Simulation summary

formula	space group	case	functional	result
Al2GaP2Sb	Imm2	-	r²SCAN	cell parameter a 4.032 angstrom; cell length b 4.034 angstrom; unit-cell parameter c 17.04 angstrom
Ag2La2O5(100) surface	C2/m	18.4-Å-thick slab	GGA-PBEsol	N(E) within ~0.2 eV of E_F 0.281 states/eV per atom
Co2Fe(001) surface	C2/m	4.0-Å-thick slab	PBEsol+SOC	surface energy γ 2.57 J/m^2
Ag5ScY4(101) surface	P4/mmm	10.3-Å-thick slab	HSEsol	N(E) within ~0.2 eV of E_F 0.548 states/eV per atom
Ca2Mg3Zn(10-10) surface	P63/mmc	10.6-Å-thick slab	r²SCAN	mean NN distance 3.078 angstrom; distance between the top and bottom atomic planes of the slab 8.933 angstrom; smallest interatomic separation 2.908 angstrom
Mo3Sb	Pm-3n	-	WC	theoretical energy band gap 0.00 eV
FePdTe2(11-20) surface	P-3m1	8.0-Å-thick slab	DFT-LDA	N(E) within ~0.2 eV of E_F 1.435 states/eV per atom; spin polarization near E_F -12.28 %; largest local magnetic moment (spin contribution) 2.735 μB
Ag3Au4Pd	-	(100)-oriented film, thickness ≈ 10 Å, indexed as {110} in the underlying tetragonal cell, Cu substituted for the outermost Ag	optPBE-vdW	E_vac − E_F 5.13 eV
AlCoF6	R-3	-	BLYP	N(E) within ~0.4 eV of E_F 0.481 states/eV per atom; spin polarization near E_F -98.84 %; largest local magnetic moment (spin contribution) 3.135 μB
Ta2CrSe6	C2/m	sheet, 1 layer	r2SCAN+rVV10	E_vac − E_F 5.00 eV
AlNb5(010) surface	Cmmm	13.6-Å-thick slab	PET-MAD-S 1.6 (machine-learned potential)	surface energy γ 2.54 J/m^2
MoNb2Ti(110) surface	Fm-3m	11.3-Å-thick slab	DFT-LDA	E_vac − E_F 4.71 eV